DFT results

isolated neutral Re–Ir diatomic system, different orbitals for different spins, lowest state found by scalar-relativistic r²SCAN → expectation value of S² (1.6 Å apart) 2.01, expectation value of S² (1.8 Å apart) 2.01, expectation value of S² (2 Å apart) 6.05